First-principles data

H/Si(100)-(2×1) at 1 ML coverage (one H on each dimerized Si), band of the skeletal bend at N bonded to two C and Hf (mixed with the skeletal bend at Hf bonded to three N and Si; Hf-N stretch of N bonded to two C and Hf; the lower in wavenumber of 2 such; one mode per cell) at the reacting site after the step Si-H* + Hf(NEtMe)4 → Si-Hf(NEtMe)3* + HNEtMe, 1.2 nm² per periodic cell by GGA-PBEsol (remark: not checked against measurements; the product may have lower forms; rough, from few k-points) => IR intensity per cell summed over both in-plane directions 13 km/mol
SiO2(101) (α-cristobalite, 4.9 NH2/nm²), band of the rock of CH3 bonded to C (the 2nd highest in wavenumber of 4 such; 3 modes per cell) at the reacting site after the step N-H* + Hf(NEtMe)4 → N-Hf(NEtMe)3* + HNEtMe, 1.6 nm² per periodic cell by rev-vdW-DF2 (remark: not checked against measurements; one of several forms of this termination; the product may have lower forms) => IR intensity per cell with the field normal to the surface 11 km/mol
β-Si3N4(0001) with 6.0 NH2/nm² and 6.0 NH/nm², band of the rock of NH2 bonded to Si (the lower in wavenumber of 2 such; one mode per cell) at the reacting site after the step N-MoF5* + NH3 → N-MoF4(NH2)* + HF (earlier: MoF6 binds at N-H and loses F as HF; one surface proton had also moved), 1.5 nm² per periodic cell by GGA-PBEsol (remark: not checked against measurements; the product may have lower forms; less sure, as it couples to atoms that were held; rough, from few k-points) => IR intensity per cell summed over both in-plane directions 63 km/mol
OH/H-terminated AlN(10-10) (one OH on each surface Al, one H on each surface N), band of the antisymmetric Al-N stretch of NH bonded to three Al (mixed with the skeletal bend at NH bonded to three Al; skeletal bend at Al bonded to three N and O; 9 modes per cell), 0.9 nm² per periodic cell by GGA-PBEsol (remark: not checked against measurements) => IR intensity per cell with the field normal to the surface 4.3 km/mol